DFT results

With PBEsol+DMFT, we obtain for Mn$_5$ZnGa$_4$ (P4/mmm) (+1.6% biaxial strain parallel to (001)) a highest long-lived on-site d-electron moment in the paramagnetic (PM) phase of 2.711 Bohr magnetons and a largest equal-time local magnetic moment of any d shell of 3.060 Bohr magnetons.